DFT results

| crystal | space group | theory | remark | result |
|---|---|---|---|---|
| Fr₂TeO₂F₄ | C2/m, no. 12 | r²SCAN | - | distance to the next valence band 0.02 eV |
| Cu3SnBr2F6 | C2/m | r2SCAN+U | - | mean Bader basin volume (Cu) 15.5 Å³; mean Bader basin volume (Sn) 9.4 Å³; mean Bader basin volume (Br) 36.0 Å³; mean Bader basin volume (F) 15.8 Å³ |
| Mg₂Ag₅Zn₅ | C2/m, no. 12 | r²SCAN | - | electrons per atom (filled shells, Ag 4d) 9.9; band centre from the Fermi level (filled shells, Ag 4d) -5.49 eV; electrons per atom (filled shells, Zn 3d) 10; band centre from the Fermi level (filled shells, Zn 3d) -7.83 eV |
| Mg4NiPt5 | P4/mmm | r²SCAN | - | energy of formation -0.7 eV/atom |
| AgCu₃Cr₄O₁₂ | Im3̄, no. 204 | r2SCAN+U | metallic, and in good metals electrons carry most of the heat | bulk over shear modulus 2.19; longitudinal sound speed 7.70 km/s; transverse sound speed 4.10 km/s; mean sound speed 4.59 km/s; Debye temperature 646 K; minimum lattice thermal conductivity 2.0 W/(m K) |
| Nb₆RuPd | I4/mmm, no. 139 | r²SCAN | - | states at the Fermi level per eV per atom of its element (Nb 4d) 0.88; states at the Fermi level per eV per atom of its element (Ru 4d) 0.50; states at the Fermi level per eV per atom of its element (Pd 4d) 0.41 |
| C₃₃H₃₄BLiN₂O₆ | P1, no. 1 | r2SCAN+rVV10 | - | electron mass (at 13° from b) 20 m_e; electron mass (at 9° from a) 20 m_e |
| SmRuAsO | P4/nmm, no. 129 | r²SCAN | - | interband ε2 (3 eV) 10; interband ε2 (5 eV) 5.4 |
| BaAg₂Zn₂ | P1̄, no. 2 | r²SCAN | - | electrons per atom (filled shells, Ba 5p) 6.0; band centre from the Fermi level (filled shells, Ba 5p) -14.12 eV; electrons per atom (filled shells, Ag 4d) 9.9; band centre from the Fermi level (filled shells, Ag 4d) -5.00 eV; electrons per atom (filled shells, Zn 3d) 10; band centre from the Fermi level (filled shells, Zn 3d) -7.56 eV |
| Ti4TaIr5 | P4/mmm | r²SCAN | metallic, and in good metals electrons carry most of the heat | bulk over shear modulus 2.63; longitudinal sound speed 5.12 km/s; transverse sound speed 2.57 km/s; mean sound speed 2.88 km/s; Debye temperature 348 K; minimum lattice thermal conductivity 0.94 W/(m K) |
| LiY₅Se₈ | F4̄3m, no. 216 | r2SCAN+rVV10 | - | calculated band gap 2.3 eV |
| Cs3Pu2Br9 | P-3m1 | r2SCAN+rVV10 | - | electron density of states mass 19 m_e; effective density of conduction states at 300 K 2.1e+21 per cm³; distance to the next conduction band of its spin 0.00 eV; hole density of states mass 25 m_e; effective density of valence states at 300 K 3.2e+21 per cm³; distance to the next valence band of its spin 0.00 eV |
| YRhGa4 | Pmma | r²SCAN | - | electrons per atom (filled shells, Y 4d) 2.1; band centre from the Fermi level (filled shells, Y 4d) -3.02 eV; electrons per atom (filled shells, Rh 4d) 8.3; band centre from the Fermi level (filled shells, Rh 4d) -3.64 eV; electrons per atom (filled shells, Ga 4s) 1.0; band centre from the Fermi level (filled shells, Ga 4s) -7.19 eV |
| AgPtH2Cl8 | C2/m | r2SCAN+rVV10 | - | electron density of states mass 4.1 m_e; effective density of conduction states at 300 K 2.1e+20 per cm³; distance to the next conduction band of its spin 1.49 eV; hole mass 2.7 m_e; hole density of states mass 4.4 m_e; effective density of valence states at 300 K 2.3e+20 per cm³ |
| Ca3ZnIn12 | P4/mmm | r²SCAN | - | states at the Fermi level 0.38 per eV per atom |
| VCu2 | P6/mmm | r²SCAN | - | mean interband ε2 from 800 to 2500 nm 42 |